Simulation summary

Compound; Symmetry; System; Functional; Remark; Resistivity at 300 K [μΩ cm]; experimental value
ScAlGa; Cmcm; -; r²SCAN; -; 23.3; -
YCu3P; I4mm; -; GGA-PBEsol; -; 14.2; -
HfNi5Al4; P4/mmm; -; r²SCAN; -; 12.1; -
ScCu2Si2; I4/mmm; -; r²SCAN; -; 9.8; -
SrAg2GaGe; I4mm; -; r²SCAN; -; 16.6; -
PtAgCu; P3m1; -; r²SCAN; -; 3.9; -
NbO (niobium monoxide); Pm-3m; uniaxial strain ∥ [111]: +1%; r²SCAN; -; 18.9; unstrained NbO (NaCl type, Pm-3m): resistivity = 13 μΩ cm (300 K)
TiV3C2P2; P3m1; -; r²SCAN; -; 25.7; -
Ca2AuAg; Fm-3m; -; r²SCAN; -; 11.8; -
Pd6GeSi2; P-6; -; r²SCAN; -; 20.3; -
ZrNi4Ag; F-43m; biaxially strained by +2.4% in the (001) plane; GGA-PBEsol; -; 14.4; -
Zr3Ag; Pm-3n; -; GGA-PBEsol; -; 58.7; -
WPt2Ni; I-4m2; -; GGA-PBEsol; -; 17.1; -
Ti2In; P6_3/mmc; -; r²SCAN; -; 78.5; -
NbPdGa; P6_3/mmc; -; r²SCAN; -; 34.4; -
BaPt2P4; Immm; -; GGA-PBEsol; -; 19.1; -
Cu2GaAl3; P-4m2; -; r²SCAN; -; 4.8; -
Zr3Au; Pm-3n; at the lattice parameters of Ti3Au; r²SCAN; -; 27.2; -
La2RuP; Amm2; -; r²SCAN; -; 124.4; -
TiIr; Cmcm; at the lattice parameters of VIr; GGA-PBEsol; -; 22.3; -
ZrVW4; F-43m; -; GGA-PBEsol; -; 21.9; -
TiP (titanium phosphide); R3m; -; r²SCAN; doubtful; 36.9; -
BaLaZn2Ge2; P-3m1; at the lattice parameters of BaLaZn2Si2; GGA-PBEsol; -; 88.5; -
TaV3; Fm-3m; -; GGA-PBEsol; -; 27.2; -